an isolated pair of neutral Se and Ru atoms (lowest electronic state found, head-on collision, by centre-of-mass energy) was studied in scalar-relativistic CCSD(T) (remark: not checked against measurements), where its minimum approach distance at an energy of 1 eV equals 1.748 Å, its minimum approach distance at an energy of 3 eV equals 1.680 Å, its minimum approach distance at an energy of 10 eV equals 1.538 Å, its minimum approach distance at an energy of 30 eV equals 1.352 Å, its minimum approach distance at an energy of 100 eV equals 1.113 Å and its minimum approach distance at an energy of 300 eV equals 0.878 Å.
a pair of neutral Nb atoms in vacuum (lowest-energy electronic solution found, head-on encounter, energy as ECM) was studied in scalar-relativistic LDA (remark: not checked against measurements), where its minimum approach distance at an energy of 1000 eV equals 0.659 Å and its minimum approach distance at an energy of 3000 eV equals 0.4698 Å.
an isolated Ge⁰–Hg⁰ atom pair (lowest-energy electronic solution found, head-on encounter, energy as ECM) was studied in scalar-relativistic MP2 (remark: not checked against measurements), where its minimum approach distance at an energy of 1 eV equals 2.045 Å, its minimum approach distance at an energy of 3 eV equals 1.891 Å, its minimum approach distance at an energy of 10 eV equals 1.663 Å, its minimum approach distance at an energy of 30 eV equals 1.428 Å, its minimum approach distance at an energy of 100 eV equals 1.164 Å and its minimum approach distance at an energy of 300 eV equals 0.928 Å.
an isolated pair of neutral Ir and Pb atoms (lowest electronic state found, head-on collision, by centre-of-mass energy) was studied in scalar-relativistic ωB97M-V (remark: not checked against measurements), where its minimum approach distance at an energy of 300 eV equals 1.049 Å, its minimum approach distance at an energy of 1000 eV equals 0.797 Å and its minimum approach distance at an energy of 3000 eV equals 0.599 Å.
an isolated pair of neutral K and Ta atoms (lowest electronic state found, head-on collision, by centre-of-mass energy) was studied in scalar-relativistic LDA (remark: not checked against measurements; lacks spin-orbit coupling, which matters here), where its minimum approach distance at an energy of 1 eV equals 2.087 Å, its minimum approach distance at an energy of 3 eV equals 1.879 Å, its minimum approach distance at an energy of 10 eV equals 1.620 Å, its minimum approach distance at an energy of 30 eV equals 1.365 Å and its minimum approach distance at an energy of 100 eV equals 1.077 Å.
Within scalar-relativistic Hartree-Fock, an isolated Ti⁰–As⁰ atom pair (lowest-energy electronic solution found, head-on encounter, energy as ECM) (remark: not checked against measurements) is found to have a minimum approach distance at an energy of 3000 eV of 0.3739 Å.
an isolated pair of neutral Mo and Ag atoms (lowest electronic state found, head-on collision, by centre-of-mass energy) was studied in scalar-relativistic Hartree-Fock (remark: not checked against measurements), where its minimum approach distance at an energy of 1000 eV equals 0.694 Å and its minimum approach distance at an energy of 3000 eV equals 0.4916 Å.
Within scalar-relativistic Hartree-Fock, an isolated Ga⁰–Sb⁰ atom pair (lowest-energy electronic solution found, head-on encounter, energy as ECM) (remark: not checked against measurements) is found to have a minimum approach distance at an energy of 1 eV of 2.143 Å, a minimum approach distance at an energy of 3 eV of 1.959 Å, a minimum approach distance at an energy of 10 eV of 1.685 Å, a minimum approach distance at an energy of 30 eV of 1.405 Å, a minimum approach distance at an energy of 100 eV of 1.120 Å and a minimum approach distance at an energy of 300 eV of 0.890 Å.